[r2SCAN] amorphous InGaZnO₄ with a low mass density of 4.75 g cm⁻³, O atom (bonded to 2 Ga and 1 Zn; 2.75 Å from the defect) at an O vacancy holding two H (charge +2; as one H on metal and a hydroxyl; the missing O was bonded to 1 Ga and 2 Zn; nearest metals Ga at 1.8 Å, Zn at 2.5 Å, Zn at 2.8 Å, In at 3.1 Å and Ga at 3.7 Å) (remark: such values missed their lab check; a learned potential made the glass): NQCC C_Q for ¹⁷O = 5.56 MHz, quadrupolar asymmetry parameter η_Q = 0.49